| compound | space group | case | method | remark | result |
|---|---|---|---|---|---|
| F/Rh(111) with 8.0 F atoms nm⁻² adsorbed on the originally clean surface | - | removal of one surface atom as RhF(g), in-plane supercell area: 0.75 nm2 | r²SCAN+rVV10 | not checked against measurements; an upper bound; r2SCAN+rVV10's magnetism here may be an artefact | lowest removal energy found among the sites, with any ligands supplied by the surface 5.81 eV |
| polar orthorhombic (Pca21) HfO2 with Ca on 3.12% of the cation sites, compensating vacancies on 1.56% of the O sites and uncompensated vacancies on 3.12% of the O sites | - | stress-free, one quasi-random Hf31CaO61 cell, uniform polarization reversal with the polar and spacer layers swapping roles | r²SCAN+rVV10 | - | average anion displacement relative to the cations 0.546 angstrom; effective anion charge averaged over the switching path -2.01 e |
| CdF2(111) slab | - | reaction Cd* + 2 F* + C2H6(g) → Cd vacancy + CdF(C2H5)(g) + HF(g) at a top Cd atom (originally bonded to 7 F), in-plane supercell area: 1.50 nm2 | r²SCAN+rVV10 | this method missed its lab check on which materials etch | energy change of the overall reaction per etched atom 5.33 eV |
| monoclinic HfO2 | P21/c, No. 14 | complex of Y on the Hf site and F on the O site, q = +1, S = 1/2, 3-fold coordinated O site with a mean Hf–O distance of 2.08 Å, approximate C1 symmetry | HSE | - | sum of F atomic spin populations 0.00 electrons; sum of Hf atomic spin populations -0.04 electrons; sum of O atomic spin populations 1.03 electrons; sum of Y atomic spin populations 0.00 electrons |
| the reaction CH3CH2I* → CH3CHI* + H* on Ir(111) precovered with 2.9 PF3 per nm² | - | 1.03 nm² cell | harmonic transition-state theory on r²SCAN+rVV10//rev-vdW-DF2 | the same calculation in rev-vdW-DF2 missed its lab check on clean surfaces' barriers; any barrier to entering the layer is left out; further bonds break past the saddle | log10 of the unblocked reaction probability per gas-surface encounter at 300 °C (no blocking by the layer) -0.1 |
| hydroxylated α-cristobalite SiO2(101) (single silanols, 4.9 OH/nm²) | - | reaction Si-O-H* + Ti(OMe)4 → Si-O-Ti(OMe)3* + MeOH (next cycle's ligand exchange; following O-H* + SiCl4 → O-SiCl3* + HCl and then O-SiCl3* + H2O → O-SiCl2(OH)* + HCl and then O-SiCl2(OH)* + H2O → O-SiCl(OH)2* + HCl and then O-SiCl(OH)2* + H2O → O-Si(OH)3* + HCl; the grafted Si is bonded to one O of the surface), computational cell spanning 1.63 nm^2 | HSE06-D3(BJ)//r²SCAN+rVV10 | not checked against measurements | reactant adsorption energy (negative if bound) -1.24 eV; net energy change from isolated reactants to isolated products -0.63 eV; net energy change from isolated reactants to isolated products at the most favorable site examined -0.77 eV; energy of the adsorbed products relative to the separated reactants, prior to desorption -1.28 eV; volatile by-product desorption energy 0.65 eV |
| substitutional Mo on the Si site at the Si-terminated CoSi2(111)/β-Si3N4(0001) coincidence interface | - | 1 solute per 0.49 nm², 4:1 surface unit cell match, twist angle 0°, Si3N4 strain -1.2% and -1.2% | GGA-PBEsol | the same calculation in r2SCAN missed its lab check; an idealized interface, with no sites tried inside the Si3N4; depends on the coverage, as the cell is narrow; the fracture surfaces are metastable | solute-induced change in the work of separation per solute atom in the Rice-Wang model, solute on the CoSi2 side after fracture (negative = embrittling) -0.28 eV |
| pristine Ru(0001) slab | - | band of the symmetric Ru-N stretch of NH2 bonded to two Ru (one mode per cell) at the reacting site before the step NH2* → NH* + H* (earlier: NH2 is adsorbed alone), slab model with a cell area of 1.0 nm² | rev-vdW-DF2 | - | average length of the bonds undergoing the stretching vibration 2.113 angstrom |
| N_O near the a-HfO2/a-InGaZn4O7 interface | - | at a depth of 0.7 Å in amorphous HfO2 from interface 2, 3-fold coordinated by Hf | TASK | one site in one model; a metastable level in HSE06; the defect moves or rebonds away from this site; includes a wider rearrangement of the stack; not converged with the cell's size; its depth differs with its charge; the same calculation in HSE06 missed its lab check | (+4/+3) charge transition level above the a-InGaZn4O7 VBM 1.62 eV |
| single Os adatom on 1L-MoTe2 | - | - | transition-state theory on PBEsol with r²SCAN+rVV10's prefactor | the same calculation in r2SCAN+rVV10 missed its lab check on barriers; the adatom is metastable, as it's lower once it enters or rearranges the surface | k_hop per path along the easiest direction (T = 25 °C) 1.1e-13 s⁻¹; k_hop per path along the easiest direction (T = 100 °C) 1.7e-08 s⁻¹; k_hop per path along the easiest direction (T = 250 °C) 0.014 s⁻¹; k_hop per path along the easiest direction (T = 400 °C) 26 s⁻¹ |
| WC | P-6m2 | Hf migration by the vacancy mechanism, on W's site, paired with a vacancy of W | r²SCAN | this method missed its lab check; may not be converged with the cell's size | diffusion activation energy at constant vacancy concentration 3.28 eV |
| alpha-Al2O3 | - | complex of an O interstitial and Cl on the O site, charge 0, spin 1/2, about C1 symmetry, nucleus: Al with 4 O at 1.77 to 1.85 Å and 1 Cl at 2.28 Å, 2.93 Å from the atom with the most spin | HSE | this charge is never the stable one | ²⁷Al CQ 14.7 MHz; electric field gradient asymmetry parameter 0.51; spin density integrated over the atom's Voronoi cell -0.003 electrons; s contribution to the site's PAW-sphere spin magnetisation -0.002 electrons; integrated p spin density inside the atomic PAW sphere -0.002 electrons |